Calculated properties

## Pb7Se2Te5 in P-1, triclinic, bismuth replacing lead (Bi(Pb)) (site 1 of 4), 1 of 14 replaced
LDA results
remark: doubtful: it includes the strain energy of another functional's geometry
substitution energy E_sub: 0.94 eV

## AsBaPt2 in I-42d, tetragonal
r2SCAN results
DOS near E_F (about ±0.2 eV): 0.278 states/eV per atom